First-principles data

Mo2N (I41/amd) was studied in DFT-LDA, where its cell length a equals 4.190 Å, its cell length c equals 7.908 Å, its calculated density equals 9.852 g cm⁻³, its average nearest-neighbour interatomic distance equals 2.061 Å, its minimum distance from N to its nearest neighbors equals 2.061 Å and its maximum distance from N to its first-shell neighbors equals 2.097 Å. As measured, it has a = 4.204 Å (β, tetragonal) and a density of 9.3 g/cm³ (β, tetragonal).
Within DFT-LDA, delta2-molybdenum mononitride (-1% uniaxial strain along [1-100]) is found to have a cell length a of 2.801 Å, a cell length c of 5.625 Å, a calculated density of 9.495 g cm⁻³, an average nearest-neighbour interatomic distance of 2.146 Å, a minimum distance from N to its nearest neighbors of 2.146 Å and a maximum distance from N to its first-shell neighbors of 2.148 Å. When unstrained MoN (hexagonal) is measured, the density is 9.2 g/cm³ (298 K).
Within DFT (PBE), a two-dimensional (2D) nanosheet of BiSbTe3 is found to have a cell length a of 4.370 Å, a lattice parameter b of 7.583 Å, an average nearest-neighbour interatomic distance of 3.065 Å and a geometric thickness (center to center of the outermost atoms) of 7.530 Å.
ScFeO3 (P4mm) was studied in DFT (PBEsol) (remark: not the ground state), where its cell length a equals 3.519 Å, its cell length c equals 4.833 Å, its calculated density equals 4.129 g cm⁻³ and its average nearest-neighbour interatomic distance equals 1.924 Å.
Within DFT (PBEsol), Li2CaSiO4 (lithium calcium silicate) (P3_121) is found to have a cell length a of 4.932 Å, a cell length c of 12.09 Å, a calculated density of 2.857 g cm⁻³, an average nearest-neighbour interatomic distance of 1.801 Å, a minimum distance from Li to its nearest neighbors of 1.887 Å and a maximum distance from Li to its first-shell neighbors of 1.966 Å.
Pb2CdSeTe2 (I4mm) (+1% biaxial strain in the (001) plane) was studied in r2SCAN meta-GGA, where its cell length a equals 4.500 Å, its cell length c equals 18.62 Å, its calculated density equals 7.584 g cm⁻³, its average nearest-neighbour interatomic distance equals 2.997 Å, its minimum distance from Cd to its nearest neighbors equals 2.802 Å and its maximum distance from Cd to its first-shell neighbors equals 3.185 Å.
Within DFT (PBEsol), NiAg2In (P3m1) (at 2 GPa) is found to have a cell length a of 2.943 Å, a cell length c of 8.609 Å, a calculated density of 10.01 g cm⁻³, an average nearest-neighbour interatomic distance of 2.663 Å, a minimum distance from Ag to its nearest neighbors of 2.628 Å and a maximum distance from Ag to its first-shell neighbors of 2.943 Å.
the indium aluminum nitride InAl2N3 (Cmc2_1) (+0.75% uniaxial strain along [001]) was studied in r2SCAN meta-GGA, where its cell length a equals 3.224 Å, its lattice parameter b equals 17.15 Å, its cell length c equals 5.191 Å, its calculated density equals 4.879 g cm⁻³, its average nearest-neighbour interatomic distance equals 1.929 Å and its minimum distance from In to its nearest neighbors equals 2.118 Å.